DFT results

Compound & Space group & Case & Functional & Remark & Result \\
\hline
bixbyite In$_2$O$_3$ & #206 & Ga–Zn complex (GaIn–ZnIn), charge 0, spin 1/2, on the In site with 6 O at a mean 2.18 Å and the In site with 6 O at a mean 2.19 Å, about C1 symmetry, nucleus: Ga with 6 O at 1.97 to 2.12 Å, part of the defect, 2.12 Å from the atom with the most spin & hybrid DFT (HSE06) & a lower, rearranged state exists & ⁶⁹Ga quadrupole coupling constant 15.6 MHz; quadrupolar asymmetry parameter η$_Q$ 0.85; local spin population from Voronoi analysis -0.007 electrons; site-projected net spin of s character (PAW sphere) -0.003 electrons; p-orbital spin population in the atom's PAW sphere -0.005 electrons; atomic d spin population ρ$_d$ (PAW sphere) -0.001 electrons \\
monoclinic Ga$_2$O$_3$ & - & C–Ge complex (CO–GeGa), charge 0, spin 1/2, on the Ga site with 4 O at a mean 1.84 Å and the O site with 3 Ga at a mean 1.87 Å, about C1 symmetry, nucleus: Ga with 3 O at 1.85 to 1.90 Å and 1 C at 1.89 Å, 1.89 Å from the atom with the most spin & DD-PBE0 on HSE06 geometries & - & ⁶⁹Ga quadrupole coupling constant -38.5 MHz; local spin population from Voronoi analysis 0.009 electrons \\
GaN & - & Ge–vacancy complex (GeGa–VN), charge +1, spin 1/2, about C3v symmetry, nucleus: Ga with 4 N at 1.94 to 1.95 Å, 5.2 Å from the atom with the most spin & DD-PBE0 on HSE06 geometries & - & ⁶⁹Ga quadrupole coupling constant -1.21 MHz; local spin population from Voronoi analysis 0.005 electrons \\
ZnGaInO$_4$ & #10 & N–vacancy complex (NO–VIn), Ga and Zn ordered in rows, charge -1, spin 1/2, on the In site with 6 O at a mean 2.19 Å and the O site with 1 Ga and 3 In at a mean 2.15 Å, about C1 symmetry, nucleus: Ga with 4 O at 1.83 to 2.09 Å and 1 N at 2.00 Å, 2.0 Å from the atom with the most spin & PBEsol on HSE06 geometries & this charge is never the stable one & ⁶⁹Ga quadrupole coupling constant -21.3 MHz; local spin population from Voronoi analysis 0.003 electrons \\